DFT results

Q: What does SevenNet-0 (machine-learned potential) give for rhombohedral Al5BiP2Sb2 [R3m]?
A: The shear modulus (VRH average) is 21.02 GPa, the Young's modulus (Voigt–Reuss–Hill average) is 55.87 GPa, the elastic stiffness constant C11 is 83.00 GPa, the elastic stiffness constant C12 is 38.49 GPa, the elastic stiffness constant C13 is 37.77 GPa and the elastic stiffness constant C33 is 97.63 GPa.

Q: What does PET-MAD-S 1.6 (machine-learned potential) give for Rb2GeH5F [I4mm] (on the lattice of Rb2SiH5F)?
A: The shear modulus (VRH average) is 9.30 GPa, the Young's modulus (Voigt–Reuss–Hill average) is 24.22 GPa, the elastic stiffness constant C11 is 39.21 GPa, the elastic stiffness constant C12 is 12.18 GPa, the elastic stiffness constant C13 is 14.43 GPa and the elastic stiffness constant C33 is 25.52 GPa.

Task: estimate the PET-OMat-S (machine-learned potential) result for cubic Ga6Mo [Fm-3m] (remark: doubtful: the cell is unstable against strain in DFT).
Answer: shear modulus (VRH average) 50.19 GPa, Young's modulus (Voigt–Reuss–Hill average) 125.9 GPa, elastic stiffness constant C11 158.5 GPa, elastic stiffness constant C12 49.05 GPa, elastic stiffness constant C44 47.36 GPa and ν (Hill average) 0.255

Task: estimate the HSE result for tetragonal Mn5SeTe4 [I-4m2] (remark: not the ground state).
Answer: shear modulus (VRH average) 13.14 GPa, Young's modulus (Voigt–Reuss–Hill average) 35.76 GPa, elastic stiffness constant C11 64.17 GPa, elastic stiffness constant C12 27.61 GPa, elastic stiffness constant C13 37.33 GPa and elastic stiffness constant C33 52.17 GPa

Task: estimate the MACE-MPA-0 (machine-learned potential) result for cubic Bi6In2N [Fm-3m].
Answer: shear modulus (VRH average) 4.50 GPa, Young's modulus (Voigt–Reuss–Hill average) 13.15 GPa, elastic stiffness constant C11 62.17 GPa, elastic stiffness constant C12 54.64 GPa, elastic stiffness constant C44 5.07 GPa and ν (Hill average) 0.462

Task: estimate the MACE-MPA-0 (machine-learned potential) result for tetragonal AlNiRu6 [P4/mmm].
Answer: shear modulus (VRH average) 108.7 GPa, Young's modulus (Voigt–Reuss–Hill average) 286.8 GPa, elastic stiffness constant C11 356.4 GPa, elastic stiffness constant C12 213.5 GPa, elastic stiffness constant C13 215.9 GPa and elastic stiffness constant C33 375.1 GPa

Q: What does MACE-MPA-0+D3(BJ) (machine-learned potential) give for Hf3ZrS2Se6 [P3m1]?
A: The shear modulus (VRH average) is 24.03 GPa, the Young's modulus (Voigt–Reuss–Hill average) is 58.21 GPa, the elastic stiffness constant C11 is 121.0 GPa, the elastic stiffness constant C12 is 18.77 GPa, the elastic stiffness constant C13 is 7.15 GPa and the elastic stiffness constant C33 is 39.71 GPa.

Task: estimate the GFN1-xTB (tight binding) result for cubic PbPt7 [Fm-3m] (at the lattice parameters of Pt7Ge).
Answer: shear modulus (VRH average) 17.14 GPa, Young's modulus (Voigt–Reuss–Hill average) 50.26 GPa, elastic stiffness constant C11 279.3 GPa, elastic stiffness constant C12 232.8 GPa, elastic stiffness constant C44 13.95 GPa and ν (Hill average) 0.466